DFT results

pristine Ru(0001), reaction Ru(acac)2(CO)2 → Ru(acac)2(CO)* + CO* (Ru(acac)2(CO)2 = bis(acetylacetonato)dicarbonylruthenium) at a full inhibitor layer of acetylacetone (enol) (bound by Hacac → C5H7O2* + ½ H2; 2.5 per nm²), less one molecule per cell,, 1.57 nm² slab cell, gas phase at 10 Pa | transition-state theory on r²SCAN+rVV10 (remark: not checked against measurements; the product can fall back, so it assumes a further step that takes 1 s; with estimated vibrations) | log10 of the net rate per site in s⁻¹ at 150 °C, ignoring competing reactions: -3.1 | log10 of the net rate per site in s⁻¹ at 250 °C, ignoring competing reactions: -2.4 | log10 of the net rate per site in s⁻¹ at 350 °C, ignoring competing reactions: -2.0
amorphous Si3N4 surface with 4.3 NH2 nm⁻² and 4.3 NH nm⁻², reaction [C2H4S2]H* + Hf(NMe2)4 → [C2H4S2]Hf(NMe2)3* + HNMe2 (Hf(NMe2)4 = tetrakis(dimethylamido)hafnium) at a full inhibitor layer of 1,2-ethanedithiol (bound by ethanedithiol + NH2* → C2H5S2* + NH3; 3.4 per nm²), slab cell with a surface area of 1.16 nm² | r²SCAN+rVV10 (remark: not checked against measurements; its edge-sharing tetrahedra may be unusually reactive; one patch of a glass that a learned potential made; the reference layer relaxed to a lower form; the slab has a lower form) | ΔE_r for forming the adsorbed products from the non-interacting reactants: -1.90 eV | reaction energy including product desorption, relative to the separated reactants: -1.11 eV